First-principles data

La on Ni's site in amorphous Ni50Zr50 (mean over sites) was studied in RPBE on r2SCAN geometries (remark: not checked against measurements; a learned potential made the glass; some hops differ from the host atom's; only 2 sites gave a value; sites were chosen for an easy hop of the host's atom), where its E$_{bind}$ to an adjacent Ni vacancy (> 0 for attraction) equals 0.93 eV.
Na on Ni's site in amorphous Ni55W45 (mean over sites) was studied in PBEsol on r2SCAN geometries (remark: not checked against measurements; a learned potential made the glass; only 1 site gave a value; sites were chosen for an easy hop of the host's atom), where its E$_{bind}$ to an adjacent Ni vacancy (> 0 for attraction) equals -0.58 eV.